DFT results

amorphous In-Ga-Zn-O (In:Ga:Zn = 3:2:1), 12 Zn atoms, defect-free, quenched sample 5; r²SCAN with semicore states (remark: such values missed their lab check; a learned potential made the glass); mean size of the quadrupole coupling C_Q of ⁶⁷Zn (over all): 20.9 MHz; mean size of the quadrupole coupling C_Q of ⁶⁷Zn (over the 6 bonded to 4 O): 23.2 MHz; mean size of the quadrupole coupling C_Q of ⁶⁷Zn (over the 5 bonded to 5 O): 18.2 MHz